We ran DFT (PBEsol) on Mg3BeSTe3 in R3m and found that its incompressibility is 46 GPa.
We ran HISS on Mg4IrCu in I422, no. 97 (at 10 GPa) and found that its calculated bandgap energy is 0.00 eV.
We ran DFT (r2SCAN) on BaCa8As5P in P1 and found that its formation energy from the elements is -1.36 eV atom⁻¹.
We ran HSEsol on Zr2Ni4ZnAl in P-3m1 and found that its calculated bandgap energy is 0.00 eV.
When RbNaCdF6 in P312, no. 149 is calculated with DFT (r2SCAN), the a-axis lattice constant is 5.799 Å, the mass density is 3.252 g cm⁻³, the average nearest-neighbour interatomic distance is 2.161 Å and the maximum first-shell bond length around fluorine is 2.285 Å.
We ran PET-OMAD-S (machine-learned potential) on NaGaSnO4 in I-4, no. 82 and found that its C44 is 18.56 GPa, its Poisson's ratio from the Hill-averaged bulk and shear moduli is 0.319, its longitudinal wave velocity of the polycrystalline aggregate is 3.835 km s⁻¹, its aggregate shear-wave velocity V_S is 1.978 km s⁻¹ and its Debye temperature Θ_D from the average sound velocity is 261.8 K.
We ran HISS on Ca2ZnNiRu in Cm, no. 8 and found that its density of states within about 0.4 eV of the Fermi energy is 0.374 states/eV per atom, its spin polarization near the Fermi level is -6.25 % and its largest local magnetic moment (spin contribution) is 1.010 Bohr magnetons.
When NaSr2Nb3O10 in P4/mmm, no. 123 is calculated with SevenNet-l3i5 (machine-learned potential), the formation energy from the elements is -2.66 eV atom⁻¹.
When HfZrCoNi in Amm2 is calculated with DFT (PBEsol), the incompressibility is 161 GPa.
When Cs2Hg3Sn2S8 in P-1, no. 2 is calculated with MACE-MPA-0 (machine-learned potential), the formation energy from the elements is -0.54 eV atom⁻¹.
We ran RS-DDH on Cd2Zn2STe2Se in Pm, no. 6 and found that its calculated bandgap energy is 1.10 eV.
We ran PET-OMat-S (machine-learned potential) on Cs2K2Mg4SbP3 in I4mm and found that its C44 is 7.83 GPa, its Poisson's ratio from the Hill-averaged bulk and shear moduli is 0.240, its longitudinal wave velocity of the polycrystalline aggregate is 3.574 km s⁻¹, its aggregate shear-wave velocity V_S is 2.091 km s⁻¹ and its Debye temperature Θ_D from the average sound velocity is 221.9 K.